{"compound": "reaction Ru(MeCp)* → Ru* + (MeCp)* on Ru(0001)", "method": "r2SCAN+rVV10//rev-vdW-DF2", "remark": "this method puts whole depositions too far uphill", "reaction energy (each species adsorbed separately) [eV]": 0.01}